WNbS2Te2 (P3m1), -2% uniaxial strain along [11-20] / rev-vdW-DF2 / N(E_F) 0.868 states/eV per atom / strain energy E_s 3.982 meV per atom / longitudinal stress in uniaxial tension (+) or compression (−) -2.802 GPa
ordered In0.5Ga0.5S0.125Se0.875 (P3m1, trigonal), -0.75% biaxial strain in the (0001) plane / PBE+D3(BJ) / hole effective mass (harmonic mean over directions) 0.254 m₀ / strain energy E_s 1.026 meV per atom / mean in-plane normal stress in the tension-positive convention -0.717 GPa